| compound | space group | method | remark | excess enthalpy over a mechanical mixture of F-43m AlN and F-43m AlP [meV per atom] |
|---|---|---|---|---|
| Al2PN | P-4m2 | PET-OMAD-S (machine-learned potential) | - | 259.0 |
| Al4PN3 | P-43m | GGA-PBE | doubtful: it includes the strain energy of another functional's geometry | 270.8 |